Calculated properties

| Compound | Case | Method | Remark | Fermi level above the monoclinic HfO₂ VBM at which charge states +1 and -1 have equal formation energy [eV] |
|---|---|---|---|---|
| oxygen vacancy with an added hydrogen atom near the interface of monoclinic HfO₂(001) deposited on amorphous SiO₂ | 2.5 Å from interface 1, on the monoclinic HfO₂ side | HSE06 | one site in one model; a nearby site is lower; a lower state of another sort isn't counted; includes a wider rearrangement of the stack; this method missed its lab check | 4.54 |